Simulation summary

near-interface O vacancy with 2 incorporated F atoms in an amorphous Al$_{2}$O$_{3}$/bixbyite In$_{2}$O$_{3}$(001) stack, site in bixbyite In$_{2}$O$_{3}$, depth 4.7 Å, origin at interface 1 / DFT (r2SCAN) (remark: one site in one model; shallow levels aren't counted) / stable defect charge q over the entire band gap of bixbyite-type In$_{2}$O$_{3}$ 0.00 e